DFT results

PbZrS3 (space group Pm-3m) / MACE-MPA-0 (machine-learned potential) / incompressibility: 66 GPa
Fe9Co2Ni (space group P4/mmm, #123) / r2SCAN meta-GGA / speed of sound (shear waves, polycrystal): 3.503 km/s / θ_D^el: 514.1 K
HgIn4As4S (space group R3m) / MACE-MPA-0+D3(BJ) (machine-learned potential) / incompressibility: 55 GPa
Ag6AsPS8 (space group Pm, #6) / PBE0 / calculated E_g^dir: 2.535 eV
HfAl2Ta6C6 (space group Immm, #71) / GGA-PBEsol / ΔE_f: -0.38 eV per atom
LaAuZn (space group Pnma, #62) / GGA-PBEsol / speed of sound (shear waves, polycrystal): 1.592 km/s / θ_D^el: 190.8 K
Sn2S3Se (space group C2/m), +2% biaxial strain in the (001) plane / HSE06+D3(BJ) / calculated E_g^dir: 1.700 eV
TaTiV2Pd12 (space group I4/mmm) / GGA-PBEsol / mean density of states in a window of roughly ±0.4 eV centred on E_F: 0.740 states/eV per atom / largest on-site spin moment: 1.667 μB
NaTaO3 (space group Pnma), at 3 GPa / PBEsol0 / calculated E_g^dir: 4.542 eV; vs experiment: NaTaO3 (orthorhombic perovskite, Pnma) at ambient pressure: band gap = 4.0 eV
Hf3TiPt6 (space group Amm2, #38) / GGA-PBEsol / mean density of states in a window of roughly ±0.2 eV centred on E_F: 0.508 states/eV per atom
Ca2ZnGe (space group Fm-3m), on the lattice of Ca2ZnSn / PET-OMat-S (machine-learned potential) / longitudinal sound velocity v_l (polycrystalline): 4.111 km/s / speed of sound (shear waves, polycrystal): 2.598 km/s / θ_D^el: 283.4 K
Fe2AgGa3 (space group P4/mmm, #123), at the lattice parameters of Fe2AgAl3 / r2SCAN meta-GGA / magnetic moment: 0.62 μB per atom
WMoSSe3 (space group Pm, #6), -0.8% strain applied along the [010] axis / r2SCAN+D3(BJ) / hole effective mass m_h* harmonically averaged over directions: 0.865 m_e / E(ε) − E(0): 0.841 meV per atom / σ (uniaxial, tension positive): -1.613 GPa
Ti6AlSnC2 (space group Fm-3m, #225) / MACE-MPA-0 (machine-learned potential) / ΔE_f: -0.63 eV per atom
sulfur (space group Pnnm, #58), +2.4% biaxial strain parallel to (010), zero out-of-plane strain / rev-vdW-DF2 / calculated E_g^dir: 2.200 eV
Zr4NO (space group I41md) / HSE06 hybrid DFT (remark: doubtful: the average over energy may be far from the value at the Fermi level itself, and can even change the other way) / mean density of states in a window of roughly ±0.4 eV centred on E_F: 0.349 states/eV per atom